Simulation summary

diffusion of the interstitial C along the Σ3 (111)[1-10] symmetric tilt grain boundary in CsCl-type RuAl
functional: PBEsol
remark: not checked against measurements
segregation energy from the same defect in bulk RuAl (negative if bound): 0.27 eV